According to LDA, monoclinic Ga2Al2N3As [Cm] (biaxial ε_∥ = +3%, (010) plane) has a length of lattice vector a of 12.67 Å, a b-axis length of 3.237 Å, a unit-cell edge length c of 5.905 Å, a density of 4.762 g/cm³, an average nearest-neighbor distance of 2.005 Å and a minimum first-shell distance around Al of 1.927 Å. At the WC level, hexagonal close-packed Sn (at a pressure of 3 GPa) shows a calculated electronic band gap of 0.00 eV. In experiments on Sn (α) at ambient pressure, the band gap is 0.0 eV (300 K, direct). At the GFN1-xTB (tight binding) level, rhombohedral InGaAl3As5 (indium gallium aluminum arsenide) [R3m] (under biaxial strain of +1.5% in the (0001) plane, other dimensions fixed) shows a strain energy of 4.386 meV atom⁻¹ and an average in-plane stress (σ_xx + σ_yy)/2 (tensile > 0) of 1.986 GPa. At the PBE level, tetragonal BaCaFe2O6 (barium calcium iron oxide) [P4/mmm] shows a V/N of 11.7 Å3/atom.